With PW91, we obtain for the (001) surface of rock-salt YN (space group Fm-3m) (12.3 Å film) an electron affinity of 2.98 eV.

Calculations on the (11-20) surface of LiCl (space group P63mc) (5.9 Å film) with vdW-DF-cx yield an electron affinity of 1.35 eV.

Calculations on the (1 0 0) face of In$_2$Sc$_3$N$_5$ (space group C2/m) (9.3 Å film) with PBEsol yield an electron affinity of 3.56 eV.

With PBE, we obtain for the (1 0 0) face of GaIn$_2$P$_3$ (space group I$\bar{4}$m2) (4.0 Å film) an electron affinity of 3.63 eV.

With HSE06, we obtain for the (001) surface of CoTa2O6 (space group P42/mnm) (4.5 Å film) an electron affinity of 6.12 eV.

With HSE06+D3(BJ), we obtain for the (11$\bar{2}$0) face of Y$_3$LaO$_6$ (space group P3m1) (7.4 Å film) an electron affinity of 1.14 eV.

With revTPSS, we obtain for the (10$\bar{1}$0) face of GaSc$_2$N$_3$ (space group P$\bar{3}$m1) (10.9 Å film) an electron affinity of 3.18 eV.

Calculations on the (11$\bar{2}$0) face of wurtzite gallium antimonide (space group P6$_3$mc) (12.8 Å film) with PBE yield an electron affinity of 3.86 eV. Experiment gives GaSb (cubic, F-43m) an electron affinity of 4.06 eV (300 K).

With PBE+D3(BJ), we obtain for the (1 0 0) face of orthorhombic bismuth selenide (space group Pnma) (17.5 Å film) an electron affinity of 4.38 eV.

With PBE, we obtain for a two-dimensional crystal of tungsten disulfide an electron affinity of 3.75 eV.

Calculations on the (10$\bar{1}$0) face of wurtzite aluminum nitride (space group P6$_3$mc) (10.8 Å film) with PBEsol yield an electron affinity of 3.07 eV. Experimentally, AlN (P63mc) has an electron affinity of 1.9 eV.

With PBEsol, we obtain for the (11-20) surface of In3P2As (space group P3m1) (8.3 Å film) an electron affinity of 3.83 eV.